{"formula": "theta-alumina", "case": "vacancy–Ga complex (V_O–Ga_Al), charge -1, spin 1/2, on the Al site with 4 O at a mean 1.77 Å and the O site with 3 Al at a mean 1.79 Å, about C1 symmetry, nucleus: Al with 5 O at 1.89 to 2.05 Å, with the most spin", "xc": "r2SCAN on HSE06 geometries", "remark": "the sign means little, as η is near 1", "²⁷Al quadrupolar coupling constant [MHz]": -4.72}
{"formula": "AlN (aluminum nitride)", "case": "Ge–Ca complex (Ge_Al–Ca_Al), charge +1, spin 1/2, about C1 symmetry, nucleus: Al with 4 N at 1.86 to 1.90 Å, 1.9 Å from the atom with the most spin, the lower in isotropic coupling's size of 2 such", "xc": "DD-PBE0 on HSE06 geometries", "²⁷Al quadrupolar coupling constant [MHz]": 6.42, "spin-up minus spin-down electron count in the atom's Voronoi cell [electrons]": -0.004}